With PBEsol, we obtain for one adsorbed Mn atom on an V(110) substrate (remark: functionals disagree on its spin) a distance to the nearest V atom (at the easiest hop's saddle) of 2.30 Å, a height above the clean surface's outermost atom (at the easiest hop's saddle) of 1.79 Å, a Bader charge (at the easiest hop's saddle) of -0.21 e and a magnitude of its Hirshfeld spin moment (at the easiest hop's saddle) of 3.33 μB.